Computed values

r2SCAN+U predicts that Ba2CoO3 [P4/nmm, No. 129] has a calculated minimum direct band gap of 1.91 eV. DFT-r2SCAN gives KNaPdF6 [P4/nmm, No. 129] a ρ_calc of 3.22 g/cm^3, an energy relative to the most stable decomposition products of 21 meV/atom and a cohesive energy per atom of 3.53 eV/atom. r2SCAN+U predicts that CsCoO2 [Pnma, No. 62] has an atomic volume of 18.3 Å3/atom. r2SCAN+U predicts that CsCuVF6 [C2/c] has a formation energy per atom of -2.78 eV/atom.